{"compound": "MgMn2Au3", "space_group": "P4/mmm", "method": "PBEsol", "remark": "not the ground state", "net magnetization [Bohr magnetons per atom]": 1.35}
{"compound": "Sc4Se3STe2", "space_group": "C2", "system": "+2% biaxial strain in the (010) plane", "method": "PBEsol", "strain energy [meV atom⁻¹]": 7.557, "mean in-plane normal stress in the tension-positive convention [GPa]": 2.314}